First-principles data

Formula & Case & Theory & Remark & Result \\
\hline
gaseous Mo(NtBu)2H2⁺ & doublet, cation of: bis(tert-butylimido)dihydridomolybdenum & ωB97X-D3(BJ) & - & zero-point energy 7.277 eV \\
gaseous WSCl2 & name: dichlorosulfidotungsten & ωB97X-D3(BJ) & a ground state's spin is unsure & zero-point energy 0.107 eV \\
gaseous SnH2(NH3)⁻ & doublet, in loosely held pieces, anion of: amminedihydridotin & ωB97X-D3(BJ) & - & zero-point energy 1.242 eV; lowest harmonic wavenumber 50 cm-1; highest harmonic wavenumber 3586 cm-1 \\
gaseous NiCl2(AsH3)⁻ & doublet, anion of: (arsine)dichloronickel & ωB97X-D3(BJ) & - & zero-point energy 0.709 eV; lowest harmonic wavenumber 32 cm-1; highest harmonic wavenumber 2259 cm-1 \\
gaseous Sc(NH2)⁺ & doublet, cation of: amidoscandium & ωB97X-D3(BJ) & - & zero-point energy 0.644 eV \\
gaseous WCp(CO)⁺ & triplet, cation of: carbonyl(cyclopentadienyl)tungsten & ωB97X-D3(BJ) & - & zero-point energy 2.534 eV \\
gaseous PbO2⁻ & doublet, anion of: lead dioxide & ωB97X-D3(BJ) & - & zero-point energy 0.074 eV \\
gaseous SiPhF3⁺ & doublet, cation of: trifluoro(phenyl)silane & ωB97X-D3(BJ) & - & zero-point energy 2.680 eV \\
gaseous Ta(NtBu)(NMe2)⁺ & doublet, cation of: (tert-butylimido)(dimethylamido)tantalum & ωB97X-D3(BJ) & - & zero-point energy 5.724 eV \\
gaseous NHBr2⁺ & doublet, cation of: dibromoamine & ωB97X-D3(BJ) & - & zero-point energy 0.427 eV \\
gaseous Fe(OH)2⁻ & quartet, anion of: dihydroxoiron & ωB97X-D3(BJ) & - & zero-point energy 0.647 eV; lowest harmonic wavenumber 112 cm-1; highest harmonic wavenumber 3874 cm-1 \\
gaseous Cu(PF3)⁻ & singlet, anion of: (trifluorophosphine)copper & ωB97X-D3(BJ) & - & zero-point energy 0.226 eV; lowest harmonic wavenumber 77 cm-1; highest harmonic wavenumber 803 cm-1 \\
gaseous SnH2(OH)⁺ & singlet, cation of: dihydrido(hydroxo)tin & ωB97X-D3(BJ) & - & zero-point energy 0.731 eV; lowest harmonic wavenumber 452 cm-1; highest harmonic wavenumber 3840 cm-1 \\
gaseous WCl5(SMe2)⁻ & triplet, anion of: pentachloro(dimethyl sulfide)tungsten & ωB97X-D3(BJ) & - & zero-point energy 2.309 eV \\
gaseous SbH2Me & name: dihydrido(methyl)antimony & ωB97X-D3(BJ) & - & zero-point energy 1.370 eV; lowest harmonic wavenumber 154 cm-1; highest harmonic wavenumber 3190 cm-1 \\
gaseous Ga(allyl) & name: (allyl)gallium & ωB97X-D3(BJ) & - & zero-point energy 1.874 eV \\
gaseous AsCl2⁻ & singlet, anion of: arsenic dichloride & ωB97X-D3(BJ) & a ground state's spin is unsure & zero-point energy 0.051 eV \\
gaseous BCl3(SMe2) & name: trichloro(dimethyl sulfide)boron & ωB97X-D3(BJ) & - & zero-point energy 2.359 eV \\
gaseous Mo(iPr)Cl5⁺ & doublet, rearranged, cation of: pentachloro(isopropyl)molybdenum & ωB97X-D3(BJ) & - & zero-point energy 2.794 eV \\
gaseous SnCl3(NCO) & name: trichloro(isocyanato)tin & ωB97X-D3(BJ) & - & zero-point energy 0.471 eV; lowest harmonic wavenumber 24 cm-1; highest harmonic wavenumber 2338 cm-1 \\
gaseous AsMe3⁺ & doublet, cation of: trimethylarsine & ωB97X-D3(BJ) & - & zero-point energy 3.034 eV \\
gaseous WBr3⁻ & quintet, anion of: tungsten tribromide & ωB97X-D3(BJ) & - & zero-point energy 0.052 eV \\
gaseous BO & name: boron monoxide & ωB97X-D3(BJ) & - & zero-point energy 0.120 eV; harmonic wavenumber 1941 cm-1 \\
gaseous GaMe3(AsH3) & name: (arsine)trimethylgallium & ωB97X-D3(BJ) & - & zero-point energy 3.583 eV \\
gaseous SeBr⁻ & singlet, anion of: selenium monobromide & ωB97X-D3(BJ) & - & zero-point energy 0.017 eV; harmonic wavenumber 282 cm-1 \\
gaseous HfCl2(NH2)2 & name: diamidodichlorohafnium & ωB97X-D3(BJ) & - & zero-point energy 1.405 eV \\
gaseous Rh(hfac)(C2H4) & name: (ethylene)(hexafluoroacetylacetonato)rhodium & ωB97X-D3(BJ) & - & zero-point energy 3.346 eV \\
gaseous MoCl(OMe)⁻ & sextet, anion of: chloro(methoxo)molybdenum & ωB97X-D3(BJ) & - & zero-point energy 1.103 eV; lowest harmonic wavenumber 49 cm-1; highest harmonic wavenumber 2926 cm-1 \\
gaseous MoCl2(PMe3)2⁻ & doublet, anion of: dichlorobis(trimethylphosphine)molybdenum & ωB97X-D3(BJ) & a ground state's spin is unsure & zero-point energy 6.306 eV \\
gaseous Ir(iPr-amd)(CO)2⁻ & doublet, anion of: dicarbonyl(N,N'-diisopropylacetamidinato)iridium & ωB97X-D3(BJ) & - & zero-point energy 7.077 eV \\
gaseous PtCl4⁺ & doublet, rearranged, cation of: platinum tetrachloride & ωB97X-D3(BJ) & a ground state's spin is unsure & zero-point energy 0.135 eV; lowest harmonic wavenumber 50 cm-1; highest harmonic wavenumber 572 cm-1 \\
gaseous SeF2⁻ & doublet, anion of: selenium difluoride & ωB97X-D3(BJ) & - & zero-point energy 0.061 eV \\